Calculated properties

BaPd2Cu3 in P6/mmm, hexagonal, in the unit cell of BaNi2Cu3; r²SCAN; average nearest-neighbor distance ⟨dNN⟩ 2.574 Å; average distance from the Pd site to its 6 nearest neighbors 2.484 Å
Zr3AgZn2 in P4/mmm, tetragonal, (001) biaxial strain, ε∥ = +1.6%, ε⊥ = 0; r²SCAN; average nearest-neighbor distance ⟨dNN⟩ 2.917 Å; shortest Ag–neighbor distance in the first coordination shell 3.016 Å; largest Ag–ligand distance in the first coordination shell 3.552 Å